Q: What does r2SCAN+rVV10 give for orthorhombic Ag1 Al1 O2 (No. 33)?
A: The bulk elastic modulus is 125 GPa.

Q: What does r2SCAN give for tetragonal Nb3 O20 V5 (No. 75)?
A: The bulk elastic modulus is 41 GPa.